Computed values

| Crystal | Symmetry | System | Theory | Result |
|---|---|---|---|---|
| VTiO4 | P21/c | (001) biaxial strain, ε = -1.5% | r2SCAN | magnetization M 0.17 μB per atom |
| β-ZrPt | - | - | PBE | N(E) within ~0.2 eV of EF 1.055 states/eV per atom; mean carrier speed at the Fermi energy 5.361 10⁵ m/s |
| ordered Sn0.2Si0.8C | P3m1 | - | HSE06@PBE | computed electronic band gap 1.84 eV |
| AlIr4Zr | F-43m | - | SevenNet-l3i5 (machine-learned potential) | E_form -0.45 eV per atom |
| ZnBa2Sb2 | Ibam | - | PBEsol | maximum first-shell Zn–neighbour separation r_max 2.756 Å |
| Nb4Ge3C | P-43m | - | PBEsol | atomic volume 20.8 Å^3/atom |
| NbSi3C3Sn | P3m1 | - | rev-vdW-DF2 | E_form 0.07 eV per atom |
| VLi4CO6 | C2 | - | r²SCAN+rVV10 | largest local magnetic moment (spin contribution) 0.709 μB |
| ordered CuIn0.5Ga0.5O2 | P-6m2 | +1.5% axial strain in the [0001] direction | PBE | lowest zone-center optical phonon frequency (negative if imaginary) 29.42 1/cm |
| HfAsI | P3m1 | (0001) biaxial strain, ε = +2% | PBE+D3(BJ) | strain component in the direction normal to (0001) -0.766 % |
| SnGaLu | Imma | - | PBE | N(E) within ~0.2 eV of EF 0.516 states/eV per atom |
| HfZrO4 | R-3m | - | HSE06 | computed electronic band gap 5.06 eV |